DFT results

Crystal & Symmetry & Case & Functional & Remark & Result \\
\hline
MoGeSi & I4mm & -2% biaxial strain in the (001) plane & PBEsol & - & V/N 13.6 Å3/atom \\
Ge2STe & Cm & +1% biaxial strain in the (001) plane & PBEsol & - & E$_{strained}$ − E$_{unstrained}$ 0.901 meV/atom; avg. in-plane stress (+ = tension) 0.742 GPa \\
hexagonal diamond Sn & P63/mmc & - & PBEsol & - & density of electronic states g(E) within roughly 0.2 eV on either side of the Fermi level 0.053 states/eV per atom \\
β-AuCd & - & (001) plane strained biaxially by +2.4% & PET-MAD-S 1.6 (machine-learned potential) & - & minimum optical phonon frequency ω$_{min}$ at the Γ point (imaginary modes negative) 103.1 cm⁻¹ \\
Sn2SSe & R-3m & - & PET-MAD-S 1.6 (machine-learned potential) & - & ΔH$_{f}$ -0.42 eV/atom \\
monoclinic Mg$_{2}$CdZnO$_{4}$ & Cm, monoclinic & - & PBE+D3 & doubtful & direction-averaged hole mass m$_{h}$ (harmonic mean) 0.712 m0 \\
rhombohedral lithium metaarsenate & R3m, rhombohedral & - & PBE+D3 & - & ΔH$_{f}$ -1.19 eV/atom \\
WSnS4 & P3m1 & on the lattice of WSnSe4 & r2SCAN+rVV10+SOC & - & density of electronic states g(E) within roughly 0.2 eV on either side of the Fermi level 0.336 states/eV per atom \\
triclinic TaNbO$_{5}$ & P1, triclinic & - & r2SCAN+D3(BJ)-ATM & - & direction-averaged hole mass m$_{h}$ (harmonic mean) 2.046 m0 \\
Ge3N4 & P31c & +2% biaxial strain in the (0001) plane & r²SCAN & - & E$_{strained}$ − E$_{unstrained}$ 10.76 meV/atom; avg. in-plane stress (+ = tension) 7.221 GPa \\
monoclinic PtNiGeSi & P2$_{1}$, monoclinic & - & PET-OMat-S (machine-learned potential) & - & minimum optical phonon frequency ω$_{min}$ at the Γ point (imaginary modes negative) 56.38 cm⁻¹ \\
rhombohedral TiSi$_{6}$C$_{7}$ & R3m, rhombohedral & (0001) plane strained biaxially by +1.5% & PBEsol & - & V/N 11.0 Å3/atom \\